DFT results

the Ir(cyclo[CCHCHCHCH])(CH2CHCHCH2) surface species on (111)-oriented iridium was studied in rev-vdW-DF2 (remark: this method missed its lab check), where its formation energy with Ir(s), CH4(g) and H2(g) as reference states equals 7.76 eV.

Within HSE06, F on O's site in amorphous Ga-Zn oxide (Ga:Zn = 1:5) (at an O site originally bonded to Ga at 1.82 Å, Ga at 1.84 Å, Zn at 1.98 Å, Fermi level at the conduction band minimum, against ½F2 and ½O2) (remark: a learned potential made the glass; not checked against measurements; one site in one model) is found to have a formation energy of the defect in the +1 charge state of -0.22 eV.

nitrogen incorporated in place of oxygen in an amorphous In-Zn-O network (In-to-Zn ratio of 1 to 5) (O position with first-shell Zn at 2.08, 2.08 Å and In at 2.20, 2.31 Å in the undefected host, E_F at the CB minimum, (1/2)N2 and (1/2)O2 as energy references) was studied in DD-PBE0 (remark: a learned potential made the glass; not checked against measurements, and a related check on crystals missed; a single hole may be bound too weakly; one site in one model), where its formation energy of the defect in the 0 charge state equals 4.70 eV.

Within r2SCAN+rVV10//rev-vdW-DF2, Ti(C2H5)(CH3)Cl2 adsorbed on Al-terminated γ-TiAl(110) (remark: the same calculation in rev-vdW-DF2 missed its lab check; the slab's lower magnetic state isn't used) is found to have an energy of formation from Ti(s), CH4(g), HCl(g) and H2(g) of -2.76 eV.